NbPd2 (space group Immm), +3% uniaxial deformation along [100] | CHGNet 0.3.0 (machine-learned potential) | strain energy per atom: 2.050 meV per atom | axial stress under uniaxial loading (tensile positive): 0.884 GPa
NiPt7 (space group Fm-3m), -1% uniaxial deformation along [111] | HSEsol (remark: doubtful: the cells may be in different spin or electronic states, so their differences needn't come from the stated change) | strain energy per atom: -66.95 meV per atom | axial stress under uniaxial loading (tensile positive): -3.813 GPa
Mo3ReSn4W4 (space group Amm2), +0.75% (100) biaxial strain | PET-MAD-S 1.6 (machine-learned potential) | strain energy per atom: 1.352 meV per atom | average in-plane stress (σxx + σyy)/2 (tensile > 0): 1.570 GPa
N2ScY (space group C2/m), -1.5% uniaxial deformation along [010] | MACE-MPA-0 (machine-learned potential) | strain energy per atom: 3.248 meV per atom | axial stress under uniaxial loading (tensile positive): -5.296 GPa